{"compound": "zinc-blende-phase Zn0.67Mg0.33O alloyed with Se on 2.08% of the anion sublattice", "system": "stress-free, one quasi-random Zn32Mg16O47Se cell", "method": "r²SCAN+rVV10", "effective coordination number of selenium": 4.0, "d_mean(Se), bond length [Å]": 2.339}